Calculated properties

[PW91] disilicon dinitride oxide (Cmc21), (010) surface plane, 11.0 Å slab (remark: doubtful: it includes the strain energy of another functional's geometry): surface energy = 2.17 J/m^2
[GGA-PBE] CuPt-ordered In0.5Ga0.5As, (11-20) surface plane, 8.3 Å slab (remark: doubtful: it includes the strain energy of another functional's geometry): surface energy = 0.43 J/m^2
[MACE-MPA-0 (machine-learned potential)] Sr2MnO4 (I4/mmm), (001) surface, 18.8 Å film (remark: not the ground state): surface energy = 0.48 J/m^2
[PET-OMat-S (machine-learned potential)] Cr1 Fe1 Sb2 (P-3m1), (10-10) surface plane, 6.8 Å slab: surface energy = 1.02 J/m^2